Calculated properties

- Ge DB (back bonds: 2 Ge, 1 O) + Cl near the Al$_2$O$_3$/Ge(001) interface, 0.2 Å into the Ge from interface 2, the lower (001) face of Ge against Al2O3: HSE06 (remark: one site in one model; one charge is only metastable; a lower structure may be missing; this method missed its lab check) E(0/-1) − E$_V$, with E$_V$ of Ge 0.90 eV, E(0/-2) − E$_V$, with E$_V$ of Ge 0.77 eV